First-principles data

[ωB97X-D3(BJ)] the transition state of the gas-phase ligand exchange SnH3(CH3) + AlH3 → SnH4 + AlH2(CH3), singlet path: Al-C distance (forming bond) = 2.10 Å, Al-C Mayer bond order (forming bond) = 0.66